With r²SCAN, we obtain for an O atom (bonded to 2 In and 1 Ga at 1.82 to 2.20 Å) in amorphous InGaZnO4 quenched at 270 K/ps (quenched, defect-free, sample ID 2) (remark: such values missed their lab check; a learned potential made the glass) a ¹⁷O NMR quadrupolar coupling parameter C_Q of 5.56 MHz and an electric-field-gradient (EFG) asymmetry η of 0.45.